Simulation summary

Q: What does MACE-MPA-0 (machine-learned potential) give for LaAlO3 (I4/mcm) ([110]–[001] shear strain: +4.5%)?
A: The total energy per atom referenced to zero strain is 7.402 meV atom⁻¹ and the τ_shear is 5.857 GPa.